Computed values

crystal; system; theory; remark; result
interstitial Cl at the WSi2(110)/Si(001) interface; 0.56·10¹⁴ at./cm²; r²SCAN; "another sort of site lies lower; an idealized interface; this method failed its lab check"; "segregation energy (from the interior of Si) -2.76 eV; segregation energy (from the interior of WSi2) -8.75 eV; shift of the electron barrier (doped less clean) 0.02 eV"
Te in place of P at the interface of In0.5Al0.5P on In0.5Ga0.5P(001); 0.78×10¹⁴ per cm²; r²SCAN; -; "segregation energy (from the interior of In0.5Ga0.5P) 0.07 eV; segregation energy (from the interior of In0.5Al0.5P) -0.12 eV"
chlorine at an interfacial interstitial position in the PtSi(001)/Si(001) contact; 0.84·10¹⁴ at./cm²; HSE; "another sort of site lies lower; an idealized interface; the same calculation in r2SCAN failed its lab check"; "segregation energy (from the interior of Si) -3.04 eV; segregation energy (from the interior of PtSi) -4.94 eV; partition energy (inside PtSi less inside Si) 1.90 eV; shift of the electron barrier (doped less clean) -0.11 eV"
WSi2(110)/Si(001) interface with C substituted for Si; 1.12·10¹⁴ at./cm²; r²SCAN; "another sort of site lies lower; an idealized interface; this method failed its lab check"; "segregation energy (from the interior of Si) -0.74 eV; segregation energy (from the interior of WSi2) -2.89 eV; partition energy (inside WSi2 less inside Si) 2.14 eV; shift of the electron barrier (doped less clean) -0.02 eV"
Ga- or In-site Sn at the In0.5Ga0.5As-on-InP(001) interface; 1.43·10¹⁴ at./cm²; r²SCAN; -; "segregation energy (from the interior of InP) -0.18 eV; segregation energy (from the interior of In0.5Ga0.5As) 0.04 eV; partition energy (inside In0.5Ga0.5As less inside InP) -0.22 eV"
WSi2(110)/Si(001) interface with Al substituted for Si; 0.56·10¹⁴ at./cm²; r²SCAN; "an idealized interface; this method failed its lab check"; "segregation energy (from the interior of Si) -1.40 eV; segregation energy (from the interior of WSi2) -0.36 eV; shift of the electron barrier (doped less clean) -0.02 eV"
Mg substituting for Ge or Si at the Si/Si0.75Ge0.25(001) interface; 1.66·10¹⁴ at./cm²; r²SCAN; the alloy is an ordered stand-in; "segregation energy (from the interior of Si0.75Ge0.25) -0.06 eV; segregation energy (from the interior of Si) -0.26 eV; partition energy (inside Si less inside Si0.75Ge0.25) 0.20 eV"
Pt(001)/GaAs(001) interface with Si on the Ga site; 0.78·10¹⁴ at./cm²; r²SCAN; "the reference site may not be converged; an idealized interface; this method failed its lab check on Si and Ge"; segregation energy (from the interior of GaAs) -1.67 eV
Si(111)/SiO2 interface with interstitial Na, abrupt model; 1.95·10¹⁴ at./cm²; r²SCAN; "a lone dopant may differ; an idealized interface; this method failed its lab check"; segregation energy (from the interior of Si) -2.42 eV
Mo-for-Ni substitution at the NiSi0.5Ge0.5(10-1)/Si0.5Ge0.5(111) interface; 1.88·10¹⁴ at./cm²; r²SCAN; "an idealized interface; this method failed its lab check"; "segregation energy (from the interior of NiSi0.5Ge0.5) -0.85 eV; shift of the electron barrier (doped less clean) 0.17 eV"
Al0.25Ga0.75N/GaN(0001) heterostructure with an interfacial N atom replaced by O; 2.85·10¹⁴ at./cm²; HSE; -; "segregation energy (from the interior of GaN) 0.02 eV; segregation energy (from the interior of Al0.25Ga0.75N) 0.01 eV; partition energy (inside Al0.25Ga0.75N less inside GaN) 0.01 eV"
W impurity at the Ni site of the NiSi(100)/Si(111) heterointerface; 1.3·10¹⁴ at./cm²; r²SCAN; "the contact is strongly strained; an idealized interface; this method failed its lab check"; segregation energy (from the interior of NiSi) -0.72 eV
Pt impurity at the Ni site of the NiSi(100)/Si(111) heterointerface; 1.3·10¹⁴ at./cm²; r²SCAN; "the contact is strongly strained; an idealized interface; this method failed its lab check"; segregation energy (from the interior of NiSi) -0.67 eV
aluminum impurity on the Si site at an abrupt Si(111)/SiO2 interface; 1.95·10¹⁴ at./cm²; HSE; "a nearly equal site gives another shift; this method puts another site lower; a lone dopant may differ; an idealized interface; this method failed its lab check"; segregation energy (from the interior of Si) -0.64 eV
B in place of Si at the interface of NiSi(212) on Si(001); 1.69×10¹⁴ per cm²; HSE; "the contact is strongly strained; an idealized interface; the same calculation in r2SCAN failed its lab check"; "segregation energy (from the interior of Si) -0.66 eV; segregation energy (from the interior of NiSi) -1.11 eV; partition energy (inside NiSi less inside Si) 0.45 eV"
As- or P-site Te at the In0.5Ga0.5As-on-InP(001) interface; 0.72·10¹⁴ at./cm²; r²SCAN; -; "segregation energy (from the interior of InP) -0.06 eV; segregation energy (from the interior of In0.5Ga0.5As) 0.08 eV"
C in place of Si at the interface of C49-TiSi2(021) on Si(110); 0.6×10¹⁴ per cm²; r²SCAN; "the contact is strongly strained; an idealized interface; this method failed its lab check"; "segregation energy (from the interior of Si) -0.87 eV; segregation energy (from the interior of C49-TiSi2) -1.48 eV"
Ni in place of Co at the interface of CoSi2(001) on Si(001), sevenfold; 1.69×10¹⁴ per cm²; HSE; "the contact is strongly strained; an idealized interface; the same calculation in r2SCAN failed its lab check"; segregation energy (from the interior of CoSi2) -0.26 eV
Ga in place of Si at the interface of NiSi(212) on Si(001); 0.56×10¹⁴ per cm²; r²SCAN; "the contact is strongly strained; an idealized interface; this method failed its lab check"; "segregation energy (from the interior of Si) -0.87 eV; segregation energy (from the interior of NiSi) -0.24 eV"
Ti3SiC2(0001)/4H-SiC(0001) interface with interstitial chlorine; 3.05·10¹⁴ at./cm²; HSE; "a lone dopant may differ; an idealized interface; the same calculation in r2SCAN failed its lab check on Si and Ge"; "segregation energy (from the interior of 4H-SiC) -5.56 eV; segregation energy (from the interior of Ti3SiC2) 0.90 eV; partition energy (inside Ti3SiC2 less inside 4H-SiC) -6.46 eV; shift of the electron barrier (doped less clean) -0.41 eV"
SiO2 on Si0.5Ge0.5(001) with Cl incorporated interstitially at the interface; 0.81·10¹⁴ at./cm²; r²SCAN; "a nearly equal site gives another shift; an idealized interface; this method failed its lab check"; "segregation energy (from the interior of Si0.5Ge0.5) -2.43 eV; potential step from the dopant (rise of SiO2's bands against Si0.5Ge0.5's) 0.14 eV"
H as an interstitial at the interface of C54-TiSi2(311) on Si(111); 1.3×10¹⁴ per cm²; HSE; "the contact is strongly strained; an idealized interface; the same calculation in r2SCAN failed its lab check"; "segregation energy (from the interior of Si) -1.56 eV; segregation energy (from the interior of C54-TiSi2) -0.24 eV; partition energy (inside C54-TiSi2 less inside Si) -1.31 eV"
C-for-Ge/Si substitution at the Ti5Si3(0001)/Si0.5Ge0.5(111) heterointerface; 1.88·10¹⁴ at./cm²; HSE; "another sort of site lies lower; the contact is strongly strained; a lone dopant may differ; an idealized interface; the same calculation in r2SCAN failed its lab check"; "segregation energy (from the interior of Si0.5Ge0.5) -2.91 eV; segregation energy (from the interior of Ti5Si3) -3.54 eV; partition energy (inside Ti5Si3 less inside Si0.5Ge0.5) 0.63 eV"
C in place of Si at the interface of NiSi(101) on Si(111); 0.97×10¹⁴ per cm²; r²SCAN; "another sort of site lies lower; an idealized interface; this method failed its lab check"; "segregation energy (from the interior of Si) -0.47 eV; segregation energy (from the interior of NiSi) -2.25 eV; shift of the electron barrier (doped less clean) -0.02 eV"